Simulation summary

Calculations on UBr2Cl2 (C2/m) with r2SCAN+rVV10 yield an effective mass of electrons of 8.20 m_0.